First-principles data

We ran harmonic transition-state theory on RPBE//rev-vdW-DF2 on the reaction MoHCp(CO)3* → MoHCp(CO)2* + CO* on Mo(110) precovered with 1.7 (Cp) per nm² (1.75 nm² cell) (remark: an adsorbed state may be short-lived; it may split as it lands; an earlier saddle may be higher; may be too fast, as any rise to the separated fragments isn't counted) and found that its log10 of the forward rate constant in s⁻¹ (200 °C) is 11.9, its log10 of the forward rate constant in s⁻¹ (300 °C) is 12.1 and its log10 of the forward rate constant in s⁻¹ (400 °C) is 12.2. When Mo solute at the Ir(111)∥bcc-Ta(110) CSL interface (one solute atom per 0.77 nm², matched at 6:5 surface cells, rotated by 19.5°, Ta strained by 0.8% and -1.3%) is calculated with RPBE (remark: not checked against measurements; an idealized interface, with no sites tried inside the Ta), the segregation energy from a substitutional site in bulk Ir (negative if bound) (most stable site) is 0.12 eV.